porous OSG (SiCOH) network of composition Si27C18O45H54 with three Si atoms for every two methyl groups, one Cl2 molecule by transition-state theory on r2SCAN+rVV10 (remark: not checked against measurements; the glass is a bond-switching model; may hold only below about 10^4 Pa; for the intact gas, which may also react with the glass; uncertain by an order of magnitude or more; a real film may be far more permeable; in some cells what the saddle joins is unconfirmed, or one of the path's saddles is unconfirmed, so the barrier may be too low, or the top is approximate, as no saddle converged, or a lower path may be missing, or the barrier is only a lower bound for its path) -> log10 of the permeability in mol/(m s Pa) (dilute gas, 25 °C, median over 5 cells) -10.5
amorphous SiO2 with one OH group per six Si atoms (Si36O75H6 model), one Kr atom by transition-state theory on r2SCAN+rVV10 (remark: not checked against measurements; the glass is a bond-switching model; may hold only below about 10^5 Pa; uncertain by an order of magnitude or more; a real film may be far more permeable) -> log10 of the permeability in mol/(m s Pa) (dilute gas, 25 °C, median over 5 cells) -37.3
non-crystalline SiO2 of normal mass density from a bond-switching simulation, one H2O molecule, at one supercell's bottleneck, with a closest H–O contact of 1.75 Å and its centre 2.47 Å from the nearest atom of the empty host by transition-state theory on r2SCAN+rVV10 (remark: not checked against measurements; the glass is a bond-switching model; a lower path may be missing; uncertain by an order of magnitude or more; a real film may be far more permeable) -> log10 of the permeability in mol/(m s Pa) (that cell's, dilute gas, 200 °C) -14.9, log10 of the permeability in mol/(m s Pa) (that cell's, dilute gas, 400 °C) -14.9, log10 of the permeability in mol/(m s Pa) (that cell's, dilute gas, 900 °C) -14.7
a-C:H with a hydrogen content of 36 at.% (simulation cell C96H54), one CO2 molecule, at one supercell's bottleneck, with a closest O–H contact of 1.90 Å and its centre 1.79 Å from the nearest atom of the empty host by transition-state theory on r2SCAN+rVV10 (remark: not checked against measurements; the glass is a bond-switching model; for the intact gas, which may also react with the glass; uncertain by an order of magnitude or more; a real film may be far more permeable) -> log10 of the permeability in mol/(m s Pa) (that cell's, dilute gas, 200 °C) -28.3, log10 of the permeability in mol/(m s Pa) (that cell's, dilute gas, 400 °C) -24.6